## Mg9 N3 P1 Sb2 (P4/mmm, no. 123)
r2SCAN meta-GGA results
E_f: -0.79 eV per atom

## Be1 Ge3 Te1 Ti2 (P4/nmm, no. 129)
r2SCAN meta-GGA results
E_f: -0.44 eV per atom

## Ca5 N3 (C2/c, no. 15)
r2SCAN+rVV10 results
E_f: -0.89 eV per atom

## Nb1 Si1 Ta1 (P-62m, no. 189)
r2SCAN meta-GGA results
E_f: -0.52 eV per atom

## Be16 Mg7 N15 (C2/m, no. 12)
SCAN results
E_f: -1.20 eV per atom

## Nd8PoO3(AsO4)7F (P1)
r2SCAN meta-GGA results
E_f: -2.54 eV per atom

## Be1 S2 Zn1 (Pna21, no. 33)
HSE06 hybrid DFT results
E_f: -1.07 eV per atom

## gadolinium diboride (P6/mmm, no. 191)
r2SCAN meta-GGA results
E_f: -0.52 eV per atom

## Co1 Ir2 Ni2 Os1 Pt4 (P4/mmm, no. 123)
r2SCAN meta-GGA results
E_f: -0.07 eV per atom

## Cu1 Lu1 O3 (Cmcm, no. 63)
r2SCAN+U+rVV10 results
E_f: -2.14 eV per atom

## YCo4Si (P-6m2)
r2SCAN meta-GGA results
E_f: -0.28 eV per atom

## Al3 Ge1 S2 (P3m1, no. 156)
r2SCAN meta-GGA results
E_f: -0.59 eV per atom

## Ni1 Pd2 Te2 (P21/m, no. 11)
r2SCAN meta-GGA results
E_f: -0.28 eV per atom

## Mg4 O10 Ti3 (I41/a, no. 88)
HSE06 hybrid DFT results
E_f: -3.01 eV per atom

## ordered Mg0.75Cd0.25Te (P-43m, no. 215)
HSE06+D3 results
E_f: -0.84 eV per atom

## H6 Ni2 Ti1 U1 (Amm2, no. 38)
r2SCAN meta-GGA results
E_f: -0.30 eV per atom

## tau-Ti3Ni20B6
r2SCAN meta-GGA results
E_f: -0.43 eV per atom

## Cs2 F1 La1 O12 Sb4 (R-3, no. 148)
r2SCAN+rVV10 results
E_f: -2.09 eV per atom

## Be8 Cu7 Ni2 Pb1 (P4/nmm, no. 129)
r2SCAN meta-GGA results
E_f: -0.14 eV per atom

## V4Os (P42/m)
r2SCAN meta-GGA results
E_f: -0.30 eV per atom

## antiperovskite La3SnN
r2SCAN meta-GGA results
E_f: -1.15 eV per atom

## niobium(V) oxide (Pmmn, no. 59)
r2SCAN+rVV10 results
E_f: -2.90 eV per atom
experiment: Nb2O5 (high-temperature form, P2/m): formation enthalpy = -454 kcal/mol (298 K)

## Bi2 Cs3 O12 Ta3 (P21/m, no. 11)
r2SCAN+rVV10 results
E_f: -2.45 eV per atom

## Ga2 K1 Na1 O12 Ti4 (C2/c, no. 15)
r2SCAN+rVV10 results
E_f: -2.86 eV per atom

## Ca2Ni8CSb4 (I-42m), no spin
r2SCAN meta-GGA results
E_f: -0.20 eV per atom

## Be1 N2 W1 (P63mc, no. 186)
r2SCAN+rVV10 results
E_f: -0.97 eV per atom

## Ca2 Cu2 Zn1 (Immm, no. 71)
DFT (PBEsol) results
E_f: -0.17 eV per atom

## F1 N36 Si18 W9 (P-6m2, no. 187)
r2SCAN meta-GGA results
E_f: -1.11 eV per atom

## Sr3Bi2Se6 (R-3m)
r2SCAN+rVV10 results
E_f: -1.47 eV per atom

## Pt4 Ta1 (I4/m, no. 87)
r2SCAN meta-GGA results
E_f: -0.59 eV per atom

## Au2 O48 Sr16 Ti11 Zr3 (P1, no. 1)
r2SCANh results
E_f: -3.20 eV per atom

## Re3 Si1 Ta2 (P63/mmc, no. 194)
r2SCAN meta-GGA results
E_f: -0.27 eV per atom